Simulation summary

orthorhombic SnPd₇Ge₂ (space group Fmmm), Pd-site Pt (Pt_Pd) (11-fold site), 1 in every 21 substituted by DFT-LDA (remark: doubtful: it includes the strain energy of another functional's geometry) => energy of substitution 0.1 eV
orthorhombic Fr₂Te₃ (space group Cmc2₁) by r2SCAN meta-GGA => volume per atom 49 Å^3/atom
tetragonal GaNi₇As₂ (space group I4/mmm) by r2SCAN+rVV10 => DOS near E_F (about ±0.2 eV) 0.436 states/eV per atom
orthorhombic NiZr₂LaN₄ (space group Cmcm), Ni-site Co (Co_Ni), 1 in every 4 substituted by PET-OMat-S (machine-learned potential) => energy of substitution 0.0 eV